DFT results

Formula & Space group & System & Theory & Result \\
\hline
K2InBiBr6 & R3 & - & GGA-PBEsol & lowest optical phonon at the zone centre (negative if imaginary) 36.59 cm⁻¹ \\
Pb2Se3 & R-3m & on the lattice of Sn2Se3 & r2SCAN meta-GGA & density of states within about 0.2 eV of the Fermi level 0.477 states/eV per atom \\